Computed values

At the r2SCAN+rVV10, against HSE06's band edges level, the H interstitial in Be₅Sb₂Te₄ [I4̄m2] shows an E_f(H_i⁺, E_F = E_VBM) of 1.42 eV.
At the the study of a defect (r2SCAN, against HSE06's band edges) level, the H interstitial in rubidium copper telluride RbCuTe [P6₃/mmc] shows an E_f(H_i⁺, E_F = E_VBM) of 1.62 eV.
According to r2SCAN+rVV10, against HSE06's band edges, the H interstitial in Ag₂CdSnSeS₃ [Cm] has an E_f(H_i⁺, E_F = E_VBM) of 0.46 eV.
According to r2SCAN+rVV10, against HSE06's band edges, the H interstitial in gold vanadium telluride Au₃VTe₄ [P4̄3m] has an E_f(H_i⁺, E_F = E_VBM) of 1.51 eV.